Computed values

- rhombohedral MgCd2Zn2Te5 (11-20) [R3m], 4.5 Å film: LDA (remark: doubtful: it includes the strain energy of another functional's geometry) surface energy γ 0.38 J m-2